Simulation summary

1. tetragonal BaSrHfTiO₆ (space group I4̄, #82): PBE0 (remark: doubtful: it includes the strain energy of another functional's geometry) alloy formation enthalpy from the I4̄2m parent compounds BaSrHf₂O₆ and BaSrTi₂O₆ 3.296 meV atom⁻¹